When Ti(OtBu)4 adsorbed on bare Cu(111) (intact molecule, surface coverage 0.67 nm^-2) is calculated with r²SCAN+rVV10, the shortest nonbonded distance from adsorbate H to surface Cu is 2.38 Å and the largest change in Ti-O bond length on adsorption is -0.014 Å.